Computed values

Formula, Space group, System, Method, "Near-Fermi-level density of states (DOS, window half-width ≈ 0.2 eV) [states/eV per atom]"
Pd₂Ca₆Ge(101̄0), P6̄2m, 13.4 Å film, r2SCAN, 0.733